{"formula": "TaSi3C2Ge2", "sg": "Pm", "xc": "SevenNet-l3i5 (machine-learned potential)", "bulk modulus B [GPa]": 123}
{"formula": "monoclinic HfZrSe2Te2", "sg": "P2/m, #10", "xc": "MACE-MPA-0 (machine-learned potential)", "remark": "doubtful: it relaxed to a cell whose proportions differ from the given one's by over 8%", "bulk modulus B [GPa]": 10}
{"formula": "wurtzite gallium(III) arsenide", "xc": "GFN1-xTB (tight binding)", "bulk modulus B [GPa]": 54, "measured": "GaAs (cubic, F-43m): bulk modulus 75 GPa"}
{"formula": "LaYSe3", "sg": "P3m1", "xc": "MACE-MPA-0 (machine-learned potential)", "bulk modulus B [GPa]": 53}
{"formula": "triclinic AlGa3As2Sb2", "sg": "P1, #1", "case": "P1 ordered phase, 46% dissimilar pairs", "xc": "PET-OMat-S (machine-learned potential)", "bulk modulus B [GPa]": 52}
{"formula": "hexagonal CsSr2AsI2", "sg": "P-6m2, #187", "xc": "DFT (PBEsol)", "bulk modulus B [GPa]": 23}
{"formula": "rhombohedral Co2Cu3Al2", "sg": "R3m, #160", "xc": "PET-OMat-S (machine-learned potential)", "bulk modulus B [GPa]": 133}
{"formula": "tetragonal Cr2Cu2C", "sg": "P4/mmm, #123", "xc": "PET-OMat-S (machine-learned potential)", "remark": "not the ground state", "bulk modulus B [GPa]": 141}